Q: What does LAK on r²SCAN geometries give for an O atom (of a hydroxyl; neighbours In at 2.11 Å (which has 4 O), In at 2.13 Å (5 O); H at 0.964 Å; 0.96 Å from the defect) at an O vacancy holding two H (charge +2; as one H on metal and a hydroxyl; the missing O was bonded to 2 In and 2 Zn; nearest metals In at 2.0 Å, In at 2.2 Å, Zn at 2.2 Å, Zn at 2.3 Å and Ga at 3.4 Å) in low-density amorphous structure of InGaZnO4 at 5.24 grams per cubic centimetre (remark: such values missed their lab check; a learned potential made the glass)?
A: The quadrupole coupling C_Q of ¹⁷O is -7.18 MHz and the field-gradient asymmetry η is 0.35.